defect chalcopyrite zinc indium telluride | r²SCAN | average electron effective mass 0.14 m0
W2MoO9 in Cmmm, +0.8% biaxial strain in the (001) plane | PW91 | energy difference ΔE with respect to the unstrained lattice 2.707 meV per atom | mean in-plane normal stress in the tension-positive convention 3.397 GPa
ordered Sn0.75Si0.25O2 in R-3, rhombohedral, under biaxial strain of +0.5% in the (0001) plane | GGA-PBEsol | calculated lowest direct bandgap 1.290 eV
LiHg3O2 in R-3m, rhombohedral | SevenNet-l3i5 (machine-learned potential) | E_f -0.34 eV per atom
Sb2Se2Te, isolated sheet | HSE06@PBE (remark: doubtful) | E_vac − E_CBM 4.14 eV
BaSr2Zr3O9 in P4/mmm, tetragonal | GGA-PBEsol (remark: doubtful) | directional harmonic mean hole mass ⟨1/m_h*⟩⁻¹ 1.290 m0
Sb6C5O5 in Cm, monoclinic | DFT-LDA | average electron effective mass 0.46 m0
B4N3P in Amm2, orthorhombic | r²SCAN | average volume per atom 7.3 Å³ per atom
ordered Hf0.5Zr0.5Se3, isolated sheet | GGA-PBEsol (remark: doubtful: the gap is so narrow that the bands may be crossed or inverted) | calculated lowest direct bandgap 0.441 eV
L12 Pt3Ga in Pm-3m, cubic, in the Pt3Al lattice | PET-MAD-S 1.6 (machine-learned potential) | Hill shear modulus 70.90 GPa | VRH Young's modulus 192.5 GPa | C11 290.8 GPa | C12 192.3 GPa | C44 90.48 GPa | polycrystalline Poisson's ratio ν (Hill average) 0.357
CaCdF4 in P4/mmm, tetragonal | PET-MAD-S 1.6 (machine-learned potential) | average volume per atom 13.2 Å³ per atom
ZrVWC2 in R3m, rhombohedral, under biaxial strain of -1.2% in the (0001) plane | vdW-DF-cx | density of electronic states g(E) within roughly 0.2 eV on either side of the Fermi level 0.358 states/eV per atom
TiTaSiGe in Pmmm, orthorhombic, under biaxial strain of +1.5% in the (001) plane | GGA-PBEsol | unit cell dimension a 3.627 angstrom | b 4.660 angstrom | c lattice constant 7.413 angstrom | mass per unit volume 8.736 g/cm^3 | average nearest-neighbor distance 2.578 angstrom | minimum distance from Ta to its nearest neighbors 2.621 angstrom
manganese selenate in Cmcm, orthorhombic, ferromagnetically ordered | HSE | magnetic moment per atom 0.83 μ_B/atom
PtNiAlAs in Pmn21, +1.5% biaxial strain in the (001) plane | r²SCAN | density of electronic states g(E) within roughly 0.2 eV on either side of the Fermi level 0.305 states/eV per atom
CaHoPd2 in Fm-3m, cubic, under biaxial strain of -1.5% in the (001) plane | GGA-PBEsol (remark: not the ground state) | mass per unit volume 8.493 g/cm^3 | average nearest-neighbor distance 2.983 angstrom | minimum distance from Ho to its nearest neighbors 2.983 angstrom | distance from holmium to the furthest atom in its first coordination sphere 2.983 angstrom | lattice strain Δd/d_0 of the (001) planes 1.581 %
ordered Sc0.5Al0.5N in P3m1, trigonal | GGA-PBE | mass per unit volume 3.308 g/cm^3 | average nearest-neighbor distance 1.970 angstrom | unit cell dimension a 3.316 angstrom | c lattice constant 15.80 angstrom | mean bond length between the Sc site and its 4 nearest neighbours 2.066 angstrom
YAl3O6 in R3, +2.4% uniaxial strain along [0001], other dimensions held | r²SCAN | energy difference ΔE with respect to the unstrained lattice 5.258 meV per atom | uniaxial tensile stress (negative in compression) 7.676 GPa
V2W2Se7Te in P3m1, trigonal | PBE+D3(BJ) | average volume per atom 20.1 Å³ per atom
MgSO4 in Cmcm | GGA-PBE (remark: doubtful) | directional harmonic mean hole mass ⟨1/m_h*⟩⁻¹ 2.250 m0
TiCoCu2Al8 in P422, tetragonal | GGA-PBEsol | mass per unit volume 4.150 g/cm^3 | average nearest-neighbor distance 2.504 angstrom | unit cell dimension a 6.075 angstrom | c lattice constant 4.876 angstrom | mean bond length between the Co site and its 10 nearest neighbours 2.534 angstrom
Ta3VSe8 in P3m1, trigonal | HSEsol | calculated band-gap energy 0.00 eV
FeCoPtNi in Pmmm, orthorhombic | PET-OMat-S (machine-learned potential) | average volume per atom 12.4 Å³ per atom
WSTe, isolated sheet | GGA-PBEsol | calculated lowest direct bandgap 1.685 eV